DFT results

| Crystal | Symmetry | Method | Result |
|---|---|---|---|
| Bi2Hg2PtPd | P-1, No. 2 | r²SCAN+rVV10 | modulus of rigidity 22 GPa; Young's modulus of elasticity 60 GPa |
| NaSiO(OH)3 | P63 | r²SCAN+rVV10 | D_calc 2.29 g/cm³; decomposition energy (negative if stable) -3 meV per atom; cohesive energy 4.63 eV per atom |
| Zr4MoC5 | I4/m | r²SCAN | formation energy from the elements -0.77 eV per atom |
| pyrochlore Pt2Nd2O7 | - | r²SCAN | D_calc 9.27 g/cm³; decomposition energy (negative if stable) -76 meV per atom |